* amorphous HfO2 surface bearing 6.7 OH groups per nm², reaction [C6H6N]* + InMe3 → Me* + [C6H6N]InMe2 (InMe3 = trimethylindium) at a full inhibitor layer of aniline (bound by aniline + OH* → C6H6N* + H2O; 4.2 per nm²), less one molecule per cell,, 10 Pa gas pressure, 1.19 nm² cell: transition-state theory on rev-vdW-DF2//r2SCAN+rVV10 (remark: not checked against measurements; from a constrained structure, not a true saddle; one patch of a glass that a learned potential made; the products lie above the transition state; with estimated vibrations) log10 of the net rate per site in s⁻¹, ignoring competing reactions (150 °C) -8.5, log10 of the net rate per site in s⁻¹, ignoring competing reactions (250 °C) -7.4, log10 of the net rate per site in s⁻¹, ignoring competing reactions (350 °C) -6.6